Computed values

We ran HISS on a Sb-on-Ca substitution in a sheet of CaFAt (1/8 substitution) (remark: doubtful) and found that its electron affinity is 4.1 eV.